DFT results

HSE06 (relaxed in HSE06) run on O_i in amorphous InGaZnO4 with a low mass density of 5.53 g/cm³, site-averaged value (remark: a learned potential made the glass; not checked against measurements, and a related check on crystals missed) finished: correlation energy U including structural relaxation = -0.59 eV
DFT-HSE06 run on interstitial H near the interface of nitrided SiO2 on 4H-SiC(11-20), 6.8 Å into the 4H-SiC from interface 2, bonded to 1 C at charge +1, bonded to 4 Si at charge -1 (remark: one site in one model; this method missed its lab check) finished: effective U for charge state 0 = -1.15 eV